Calculated properties

Ni$_{2}$Co$_{5}$Fe$_{3}$ (#8) by PBEsol+DMFT → maximum long-time d-shell magnetic moment in the paramagnetic phase 1.517 Bohr magnetons, largest instantaneous d-shell magnetic moment 2.259 Bohr magnetons
NiTaP (#62) by PBEsol+DMFT → maximum long-time d-shell magnetic moment in the paramagnetic phase 0.025 Bohr magnetons, largest instantaneous d-shell magnetic moment 0.982 Bohr magnetons, QP mass enhancement 1.075
LiFeTi2O6 (R3) by PBEsol+DMFT (remark: not the ground state) → maximum long-time d-shell magnetic moment in the paramagnetic phase 4.665 Bohr magnetons, largest instantaneous d-shell magnetic moment 4.699 Bohr magnetons
VBaAsO$_{6}$ (#149), (11-20) facet, 5.0 Å thick layer by PBEsol+DMFT → maximum long-time d-shell magnetic moment in the paramagnetic phase 0.000 Bohr magnetons, largest instantaneous d-shell magnetic moment 1.482 Bohr magnetons